Simulation summary

ωB97M-V//r2SCAN+rVV10 gives a neutral N atom on As's site in bare A face of GaAs(111) reconstructed with 2×2 periodicity (1.66 nm² simulation cell) (remark: r2SCAN+rVV10 missed its lab check) a segregation energy L6 → L2 (3-fold), negative = favourable of -0.36 eV.